First-principles data

At the r2SCAN level, Ga₁₂FeTb₄ (#229) (remark: 4f moments left out) shows a log moment slope with log volume of 1.11 and a hydrostatic bulk modulus of 83.7 GPa.
At the r2SCAN level, silver tantalate (AgTaO₃) (#148) shows a distance to the next valence band of 0.00 eV.
At the r2SCAN level, GaRh₂CaSi (#107) shows an electrons per atom (filled shells, Si 3p) of 2.9 and a band centre from the Fermi level (filled shells, Si 3p) of -3.61 eV.
According to r²SCAN+rVV10, Sn₂GeTe₃ (#164) has a gap slope with pressure of -83.5 meV/GPa, a computed gap slope with log volume of 4.13 eV, a computed least direct gap slope with log volume of 2.89 eV and a hydrostatic bulk modulus of 49.5 GPa.